## Zr9Ga2C6 [P2/m]
DFT (r2SCAN) results
G: 111 GPa
E: 270 GPa

## Zr2NbGe2 [Immm]
DFT (r2SCAN) results
G: 74 GPa
E: 188 GPa

## Ca3TeSeS [P3m1]
r2SCAN+rVV10 results
G: 35 GPa
E: 86 GPa

## Al3In3Zn4Sb2N12 [P1]
r2SCAN+rVV10 results
G: 77 GPa
E: 201 GPa

## Ca2AsI [R-3m]
r2SCAN+rVV10 results
G: 23 GPa
E: 57 GPa

## VOs2Ge [Fm-3m]
r2SCAN+rVV10 results
G: 127 GPa
E: 334 GPa

## MoTaBC [Cmcm]
DFT (r2SCAN) results
G: 220 GPa
E: 541 GPa

## LiMgCd2BeInS6 [P2/m]
r2SCAN+rVV10 results
G: 15 GPa
E: 39 GPa

## Ta6RhTe [Cmcm]
DFT-PBEsol results
G: 39 GPa
E: 109 GPa

## Na2B5C2N3 [C2/c]
DFT (r2SCAN) results
G: 77 GPa
E: 187 GPa

## Al16P8I13Br11 [P1]
DFT (r2SCAN) results
G: 9 GPa
E: 22 GPa

## Si4BC4P [R3m]
DFT (r2SCAN) results
G: 192 GPa
E: 442 GPa

## CuCo20Ca2B6 [Fm-3m]
DFT (r2SCAN) results
G: 70 GPa
E: 186 GPa

## InPt2Na2 [P-3m1]
r2SCAN+rVV10 results
G: 21 GPa
E: 57 GPa

## ZnCdRb2H2Te2 [P21/m]
r2SCAN+rVV10 results
G: 8 GPa
E: 19 GPa

## trippkeite (CuAs2O4)
r2SCAN+U+rVV10 results
G: 19 GPa
E: 50 GPa

## ordered Ga0.25Al0.75As [P-43m]
r2SCAN+rVV10 results
G: 45 GPa
E: 113 GPa

## Hf3NiPt2 [C2/c]
DFT (r2SCAN) results
G: 55 GPa
E: 150 GPa

## Hf2Al2MgY2CaO12 [I-42d]
DFT (r2SCAN) results
G: 81 GPa
E: 205 GPa

## MoZrN2 [P63/mmc]
DFT (r2SCAN) results
G: 124 GPa
E: 326 GPa

## CuRbTe [P213]
DFT-PBEsol results
G: 10 GPa
E: 26 GPa

## ThSrSb [I4/mmm]
r2SCAN+rVV10 results
G: 32 GPa
E: 80 GPa

## Mg8TiHg7 [R3m]
DFT (r2SCAN) results
G: 21 GPa
E: 57 GPa

## Ga3Rh2Ru2Ti2 [I4/mmm]
DFT (r2SCAN) results
G: 54 GPa
E: 150 GPa